Q: What does r²SCAN give for La6MnZnN2 (I4/mmm, no. 139) ((110)-plane biaxial strain: +2.4%, cell clamped out of plane)?
A: The density of electronic states g(E) within roughly 0.2 eV on either side of the Fermi level is 0.716 states/eV per atom, the spin polarization around the Fermi energy is -29.91 % and the highest spin magnetic moment among all atomic sites is 4.685 μB.

Task: estimate the r²SCAN result for HgGa4P4Te (R3m) (-2.4% biaxial strain in the (0001) plane).
Answer: density of electronic states g(E) within roughly 0.2 eV on either side of the Fermi level 0.102 states/eV per atom, strain energy per atom 13.20 meV atom⁻¹ and average in-plane normal stress (+ tensile, − compressive) -3.938 GPa